DFT results

crystal  space group  theory  net spin moment [Bohr magnetons per atom]
NaMnBr2Cl  No. 63  r2SCAN+U+rVV10  0.0
Co2Ti3P6TeO24  No. 146  r2SCAN+U  0.1